First-principles data

Crystal & Symmetry & System & Functional & Ballistic conductance per area (across the (001) plane) [×10¹⁵ S/m²] & Ballistic conductance per area (across the (100) plane) [×10¹⁵ S/m²] & Ballistic conductance per area (across the (110) plane) [×10¹⁵ S/m²] & Ballistic conductance per area (across the (101) plane) [×10¹⁵ S/m²] & Ballistic conductance per area (across the (111) plane) [×10¹⁵ S/m²] \\
\hline
tetragonal cesium rhodium arsenide CsRh$_{2}$As$_{2}$ & I4/mmm & structure optimized with r2SCAN & PBEsol & 0.115 & 0.344 & 0.333 & 0.334 & 0.329 \\